Calculations on an In atom (with a share of the trapped electrons; neighbours O at 2.09, 2.18, 2.28 and 2.44 Å; nearest metal Zn at 2.54 Å; 4.86 Å from the defect) at an O vacancy holding one H (charge -1; as H on metal; the missing O was bonded to 1 Ga and 3 Zn; nearest metals Zn at 1.8 Å, Zn at 1.9 Å, Zn at 2.0 Å, Ga at 3.0 Å and In at 3.3 Å) in amorphous InGaZnO4 with HSE06 on r2SCAN geometries (remark: such values missed their lab check, which had only other elements; a learned potential made the glass; it may ionize in a larger cell; metals trap two of the electrons, and in HSE06 such forms are almost never as stable as charge +1) yield a ¹¹⁵In quadrupolar coupling constant C_Q of -317 MHz and a quadrupolar asymmetry parameter η_Q of 0.78.